Computed values

* Zr-Ti-Ru compound ZrTi₂Ru₃ (space group P4/mmm): DFT-HSE06 electronic DOS in a window of about ±0.2 eV centered on the Fermi energy 0.192 states/eV per atom
* Mg2GeZnO4 (space group Pmm2): DFT-HSE06 computed minimum direct band gap 3.490 eV
* Sr₂Ir₂GaGe (strontium iridium gallium germanide) (space group P4mm): optB88-vdW ΔH_f -0.53 eV atom⁻¹
* ordered Mg₀.₅Hg₀.₅Te (space group R3m): DFT-PBEsol lowest Γ-point phonon frequency excluding acoustic modes (imaginary reported as negative) 25.97 cm-1, Tr(κ_L)/3 at 300 K 2.034 W/m-K, lattice thermal conductivity perpendicular to the c axis at 300 K 2.302 W/m-K, lattice thermal conductivity κ_L along c at 300 K 1.499 W/m-K, directionally averaged lattice thermal conductivity at 300 K without isotope scattering 2.049 W/m-K